TaNbP₂ (Imm2), +4.5% uniaxial strain along [010] by WC -> strain energy Es 23.31 meV atom⁻¹, uniaxial stress σ (positive in tension) 10.67 GPa
W₄Mo₃ (Fmm2), -0.5% biaxial strain in the (001) plane by PET-OMAD-S (machine-learned potential) -> strain energy Es 1.044 meV atom⁻¹, mean in-plane normal stress in the tension-positive convention -2.173 GPa